## C5H3ClN2O2 (P1), at 2 GPa
DSH results
theoretical band gap E_g: 4.85 eV

## AsVO4 (I41/amd)
DFT (PBEsol) results
minimum optical phonon frequency ω_min at the Γ point (imaginary modes negative): -233.5 cm⁻¹

## MgCuP (P4/nmm)
TM results
average volume per atom: 14.6 Å³/atom

## Mg2Cd4SeSTe4 (Cm)
HSE06 hybrid DFT results
enthalpy of formation: -0.82 eV atom⁻¹

## InGaSSe (Pmn21)
DFT (PBEsol) results
static k value: 17.9

## Hg4SSeTe2 (P3m1)
PET-OMAD-S (machine-learned potential) results
elastic tensor component C44: 10.57 GPa
Poisson's ratio ν_H in the Hill approximation: 0.372
polycrystalline longitudinal sound velocity: 2.794 km/s
transverse elastic wave velocity in the polycrystal: 1.262 km/s
Debye temperature Θ_D from the average sound velocity: 135.2 K

## AlSiCN (P3m1), -2.4% uniaxial strain along [11-20]
DD-r2SCANH results
theoretical E_g^dir: 5.856 eV

## Li4SrSb2 (R-3m)
DFT-LDA results
CBM effective mass: 0.36 m0

## TiZrSn2As2 (P4mm)
HSE06 hybrid DFT results
remark: without LO-TO splitting
highest Γ-point phonon frequency: 241 cm⁻¹

## NbSn3Se8 (P2/m)
r2SCAN+D3(BJ) results
avg. NN distance at the Nb site (6 neighbors): 2.616 Å

## K3NbS4 (I-43m), on the lattice of Tl3NbS4
r2SCAN+rVV10 results
theoretical E_g^dir: 2.459 eV

## RhZnCu4 (F-43m)
PET-MAD-S 1.6 (machine-learned potential) results
bulk modulus K: 142 GPa

## ordered Ge0.75Si0.25 (P3m1)
DFT (PBEsol) results
average volume per atom: 22.0 Å³/atom

## CaFeO3 (Pm-3m), on the lattice of BaFeO3
v2-sregTM results
net magnetization: 0.73 μB/atom

## ordered In2.5Ga0.5S4 (I-4), -1% uniaxial strain along [110]
r2SCAN meta-GGA results
lattice parameter c: 7.914 Å
ρ: 4.585 g cm⁻³
mean distance to the closest neighbouring atom: 2.465 Å
distance from gallium to the closest atom in its first coordination shell: 2.323 Å
distance from gallium to the furthest atom in its first coordination sphere: 2.324 Å
mean transverse normal strain: 0.292 %

## AuAg2Zn (I4/mmm)
DFT (PBEsol) results
density of states N(E) averaged over approximately E_F ± 0.2 eV: 0.274 states/eV per atom
mean magnitude of the group velocity on the Fermi surface: 12.67 10⁵ m/s
polycrystalline shear modulus in the Voigt-Reuss-Hill approximation: 21.59 GPa
polycrystalline Young's modulus (Hill): 61.38 GPa
elastic tensor component C11: 140.7 GPa
elastic tensor component C12: 135.4 GPa

## CuHg2InSe4 (I-4), -0.5% biaxial strain in the (001) plane
DFT (PBEsol) results
remark: without LO-TO splitting
highest Γ-point phonon frequency: 211 cm⁻¹

## ScTi2RuN (I4/mcm)
MS0 results
density of states N(E) averaged over approximately E_F ± 0.2 eV: 0.898 states/eV per atom

## TaNiSi (F-43m), +1% biaxial strain in the (001) plane
HISS results
density of states N(E) averaged over approximately E_F ± 0.2 eV: 0.452 states/eV per atom
mean magnitude of the group velocity on the Fermi surface: 5.629 10⁵ m/s
ΔE vs. the undeformed cell: 2.491 meV/atom
mean in-plane stress σ_∥ (positive = tensile): 2.923 GPa

## Ba2Ga4SeS3Te4 (Pm)
PBEsol+D3(BJ) results
remark: doubtful: it includes the strain energy of another functional's geometry
energy relative to the composition-weighted average of BaGa2Se2Te2 and BaGa2S2Te2 in their Cccm forms: -0.478 meV/atom

## Sc2CuAgSe4 (Cm)
DFT (PBEsol) results
average volume per atom: 21.2 Å³/atom

## Si7C (P-4m2), -0.5% biaxial strain in the (001) plane
r2SCAN meta-GGA results
ΔE vs. the undeformed cell: 0.572 meV/atom
mean in-plane stress σ_∥ (positive = tensile): -1.059 GPa

## MgRu2Ge2 (I4/mmm)
N12 results
enthalpy of formation: -0.26 eV atom⁻¹

## MgNiO2 (P4/mmm)
rigid-ion Morse (force field) results
remark: without LO-TO splitting
highest Γ-point phonon frequency: 661 cm⁻¹

## TiAu4 (I4/m)
HSE06 hybrid DFT results
density of states N(E) averaged over approximately E_F ± 0.2 eV: 0.336 states/eV per atom

## Pt7Ni (Fm-3m), -1% biaxial strain in the (001) plane
DFT (PBEsol) results
density of states N(E) averaged over approximately E_F ± 0.2 eV: 1.654 states/eV per atom
spin polarization near the Fermi level: -25.44 %
largest local magnetic moment (spin contribution): 0.894 μ_B
ΔE vs. the undeformed cell: 2.851 meV/atom
mean in-plane stress σ_∥ (positive = tensile): -3.277 GPa

## Nb2Ge3 (I4/mmm)
DFT (PBEsol) results
ρλ figure of merit for c-axis transport: 11.74 10⁻¹⁶ Ω m²

## Sr2P2O7 (C2/m)
r2SCAN+D4 results
static k value: 8.1
observed: Sr2P2O7 (α, Pnma): static permittivity = 7.1 (ceramic, microwave frequency)

## Y3AgO6 (P2/m)
r2SCAN meta-GGA results
remark: doubtful
harmonic mean of the directional hole effective masses: 2.162 m0

## Ti2AgPdGa2 (P-6m2), at 12 GPa
HSE06 hybrid DFT results
density of states N(E) averaged over approximately E_F ± 0.2 eV: 0.448 states/eV per atom

## AgHSe (Aem2)
rVV10 results
remark: without LO-TO splitting
highest Γ-point phonon frequency: 2221 cm⁻¹

## PbGeSiN4 (Imma), on the lattice of SnGeSiN4
r2SCAN meta-GGA results
mean distance to the closest neighbouring atom: 1.862 Å
avg. NN distance at the Pb site (6 neighbors): 2.171 Å